[r2SCAN] O4PdTc (P21/c), biaxially strained by +3% in the (001) plane, cell otherwise fixed: mean distance to the nearest neighbour = 1.931 Å, shortest distance from O to its first shell of neighbours = 1.891 Å, longest distance from O to its first shell of neighbours = 2.199 Å
[vdW-DF-cx] HfNV2 (P4/nmm): formation energy = -1.08 eV/atom
[PBEsol] CGe7 (P-43m): density of states within about 0.2 eV of the Fermi level = 0.099 states/eV per atom, shear modulus (Hill average) = 48.82 GPa, Young's modulus (Hill average) = 122.5 GPa, elastic constant C11 = 132.0 GPa, elastic constant C12 = 58.84 GPa, elastic constant C44 = 59.23 GPa
[PBEsol] HfN4NbV2 (P4/mmm): magnetic moment = 0.14 μB/atom
[PBEsol] GaO2Ta (R-3m): density of states within about 0.2 eV of the Fermi level = 0.323 states/eV per atom, mean Fermi velocity = 6.853 10⁵ m/s
[r2SCAN] Pb2SSe3Zn2 (R3m): volume = 28.5 Å³/atom
[SevenNet-l3i5 (machine-learned potential)] GdIn3Pd2 (P6/mmm): lowest optical phonon at the zone centre (negative if imaginary) = -58.09 cm⁻¹
[LDA (VWN)] Al4Co3Cu (P4/mmm): density of states within about 0.2 eV of the Fermi level = 0.391 states/eV per atom
[BLYP] Mg5Se3Te3Zn (P3m1), biaxially strained by +1.5% in the (11-20) plane, cell otherwise fixed: hole mass (harmonic mean over directions) = 0.371 m_e, energy relative to the unstrained cell = 3.785 meV/atom, mean in-plane stress, positive in tension = 1.213 GPa
[rev-vdW-DF2] AsCuLaMgP (Cm) (remark: doubtful: it includes the strain energy of another functional's geometry): formation energy = -0.91 eV/atom
[HSE06] Ge2HfRu4Si2Zr2 (Immm): formation energy = -0.87 eV/atom
[LDA] monoclinic NbTe2 (C2/m), +1.5% uniaxial strain along [010]: density of states within about 0.2 eV of the Fermi level = 0.409 states/eV per atom, energy relative to the unstrained cell = 1.651 meV/atom, uniaxial stress, positive in tension = 1.450 GPa
[PET-OMAD-S (machine-learned potential)] Au5BiSn4 (P3m1): lowest optical phonon at the zone centre (negative if imaginary) = 13.55 cm⁻¹
[rev-vdW-DF2] PS2 (C2/m): volume = 21.1 Å³/atom
[r2SCAN] Sc6AlSn (P4/mmm), +3% shear strain between [001] and [100]: density of states within about 0.2 eV of the Fermi level = 1.693 states/eV per atom, energy relative to the unstrained cell = 3.357 meV/atom, shear stress = 1.552 GPa
[TPSS] alpha-mercury sulfide, at 2 GPa: hole mass (harmonic mean over directions) = 1.072 m_e
[MS2] Co3Hf2Y (P4/mmm) (remark: doubtful): magnetic moment = 0.40 μB/atom
[HSE06+BSE] TlZnCdBO3Cl2 (R3), at 0.5 GPa: binding energy of the lowest direct exciton = 1.016 eV, energy of the lowest bright exciton = 4.082 eV, refractive index at 589 nm with excitons = 1.913
[optB86b-vdW] Fe6In2Pb3Sn (Imm2), at 9 GPa (remark: not the ground state): density of states within about 0.4 eV of the Fermi level = 0.717 states/eV per atom, spin polarisation near the Fermi level = -38.46 %, largest spin moment on one atom = 1.876 μB
[r2SCAN+rVV10] Cl2SSnZn (Cmcm), +0.8% strain applied along the [001] axis: lattice constant a = 3.788 Å, lattice constant b = 12.87 Å, lattice constant c = 9.191 Å, density = 4.256 g/cm³, mean distance to the nearest neighbour = 2.513 Å, shortest distance from Sn to its first shell of neighbours = 2.626 Å
[LAK] C4H6O2 (Fdd2) (remark: doubtful): hole mass (harmonic mean over directions) = 4.754 m_e
[HSE06@PBE] MoWO6 (P4mm), -2.4% uniaxial strain along [110]: calculated band gap = 1.40 eV
[HSE06] Pb3Be3S2Se4 (Cm), +1.5% uniaxial strain along [010]: calculated band gap = 1.65 eV
[PBEsol] Ag2CoCu2 (I4/mmm), biaxially strained by +2% in the (001) plane, cell otherwise fixed: density of states within about 0.2 eV of the Fermi level = 0.771 states/eV per atom, spin polarisation near the Fermi level = -59.94 %, largest spin moment on one atom = 1.521 μB, orbital moment of the most magnetic element = 0.114 μB, energy relative to the unstrained cell = 9.380 meV/atom, mean in-plane stress, positive in tension = 5.505 GPa
[optB88-vdW] Ca2In (Pnma), biaxially strained by +2% in the (001) plane, cell otherwise fixed: calculated band gap = 0.00 eV
[LDA] MoPd4Ti (C2/m): density of states within about 0.2 eV of the Fermi level = 0.689 states/eV per atom
[PET-OMat-S (machine-learned potential)] manganese hexafluorotitanate (MnTiF6) (Fm-3m), under biaxial strain of -1.5% in the (111) plane: volume = 16.0 Å³/atom
[DSH] C18H8N4O2 (C2/m), at 2 GPa: calculated smallest direct gap = 3.326 eV
[AM05] Cs2InSb (P21/m), +0.5% strain applied along the [010] axis: volume = 48.4 Å³/atom
[r2SCAN] YPtPO (P4/nmm), on the lattice of LaPtPO: reflectance at 589 nm = 20.64 %, refractive index at 589 nm = 2.615, extinction coefficient at 589 nm = 0.334, refractive index at 193 nm = 2.225, extinction coefficient at 193 nm = 1.268
[LDA] tetradymite-type Bi2SeTe2 (R-3m), uniaxial strain ∥ [11-20]: +4.5%, transverse dimensions constant (remark: doubtful: the gap is so narrow that the bands may be crossed or inverted): calculated band gap = 0.07 eV [experiment: Bi2SeTe2 (R-3m): band gap 0.3 eV (n-type)]
[r2SCAN] Al2Te3 (I41md): electron effective mass = 0.40 m_e